Calculated properties

Calculations on polar orthorhombic (Pca21) HfO2 with Y on 12.5% of the cation sites, Si on 6.25% of the cation sites and compensating vacancies on 3.12% of the O sites (stress-free, one quasi-random Hf26Y4Si2O62 cell, single domain, axis 1 the long one and 3 along the polarization as counted from fluorite) with DFT-LDA (remark: not checked against measurements) yield an elastic constant C44 of 69 GPa, an elastic constant C55 of 57 GPa and an elastic constant C66 of 96 GPa.